| compound | system | functional | remark | result |
|---|---|---|---|---|
| In-Ga-Zn oxide (amorphous, 2:2:1 metal atomic ratio) | Ga atom (bonded to 4 O; 3.08 Å from the defect) at interstitial H (charge -1; as H on metal; nearest metals Zn at 1.7 Å, Ga at 1.7 Å, Ga at 3.1 Å, Ga at 3.4 Å and Zn at 3.5 Å) | r2SCAN | not checked against measurements; a learned potential made the glass; usually not the lowest form at this charge; without the cell's charged background, about 0.2 eV higher per unit of positive charge; with the core hole its sign may differ | initial-state Ga 1s binding-energy shift (relative to its element's mean in the defect-free film) -0.14 eV; initial-state Ga 1s binding-energy shift (relative to the same atom without the defect) 0.09 eV |
| amorphous InGaZnO4 | In atom (neighbours O at 2.09, 2.12, 2.14, 2.24, 2.28 and 2.60 Å; nearest metal Zn at 3.12 Å), defect-free, quenched sample 2 | HSE06 ΔSCF on r2SCAN geometries | not checked against measurements; a learned potential made the glass | core-level In 3d binding-energy shift (relative to its element's mean in the defect-free film) -0.24 eV |
| N in place of O at the 180° domain wall on (100) in tetragonal PbTiO3 | with a and b clamped to SrTiO3, charge -1, defect at (0, 0.5, 0.5) of the non-polar parent's cell, one defect per 65 Å² of wall, wall moving held flat | r2SCAN+rVV10 | not checked against measurements | barrier for the same area of wall without the defect 0.317 eV |
| cyclo[CCCH2CHCHCCH2CH](ads) + O(ads) → cyclo[CCCH2CHCHCCHCH](ads) + OH(ads) on Rh(111) | - | r2SCAN+rVV10//rev-vdW-DF2 | not checked against measurements; the slab's lower magnetic state isn't used | reaction energy (each species adsorbed separately) -0.08 eV |
| a free-standing (110) film of 6 cation layers cut from tetragonal (P42/nmc) HfO2 | indexed on a 3.6 × 3.6 × 5.2 Å cell, with 3 H2O taken up on each face per 26 Å² cell | r2SCAN+rVV10 | this method missed its lab check; the bare film was held to its symmetry | energy change from the bare film (per H2O taken up, negative if favorable) -1.583 eV |
| reaction Ru(Me-amd)2(CO)2* + H* → Ru(Me-amd)(CO)2* + HMe-amd* on Ru(10-11) | HMe-amd: N,N'-dimethylacetamidine, Me-amd: N,N'-dimethylacetamidinate | harmonic transition-state theory on r2SCAN+rVV10//rev-vdW-DF2 | the same calculation in rev-vdW-DF2 missed its lab check on barriers; the saddle is only one stage's, and another may be higher; DFT didn't follow the whole path | log10 of the forward rate constant in s⁻¹ (200 °C, per site at unit coverages) -6.7; log10 of the forward rate constant in s⁻¹ (300 °C, per site at unit coverages) -3.1; log10 of the forward rate constant in s⁻¹ (400 °C, per site at unit coverages) -0.6; log10 of the backward rate constant in s⁻¹ (300 °C, per site at unit coverages) -8.4 |
| reaction TiBr4* + Al* → TiBr3* + AlBr* on Al-terminated γ-TiAl(110) | - | RPBE//rev-vdW-DF2 | - | activation barrier from the separately adsorbed reactants 0.14 eV |
| Au_6 on clean GaN(10-10) | most stable flat-lying geometry | r2SCAN+rVV10 | - | shortest Au-Au distance within the cluster 2.61 Å; shortest distance to a surface N atom 2.16 Å; net Bader charge on the cluster -0.39 e; net Hirshfeld spin moment on the cluster 0.0 μB; adhesion energy against the free cluster frozen in this shape (positive if bound) 8.43 eV |
| bare (111)-oriented iridium surface | Si atom (in CH3Cl2Si; bonded to C and 2 Cl, and to Ir of the surface) of reacted SiMeCl3 (split into CH3Cl2Si (on Ir) and Cl (on Ir)), at a coverage of 0.98/nm² | r2SCAN ΔSCF on r2SCAN+rVV10 geometries | its lab check passed, but had no case like this; other products may be lower | core-level Si 2p3/2 binding energy (from the Fermi level, calibrated to one measured line) 100.70 eV |
| gaseous WF3Cl2 | name: dichlorotrifluorotungsten | ωB97M-V without VV10//ωB97X-D3(BJ) | - | dipole moment 0.27 D |
| In-Ga-Zn oxide (amorphous, 2:1:1 metal atomic ratio) | In atom (bonded to 5 O at 2.02 to 2.23 Å), no defects, quench #6 | r2SCAN | such values missed their lab check, which had only other elements; a learned potential made the glass | quadrupole coupling C_Q of ¹¹⁵In 272 MHz; field-gradient asymmetry η 0.65 |
| gaseous ZnEt2(OH2) | name: aquadiethylzinc | PBE0-D3(BJ)//ωB97X-D3(BJ) | not checked against measurements | vertical ionization energy 7.99 eV; adiabatic ionization energy 7.33 eV |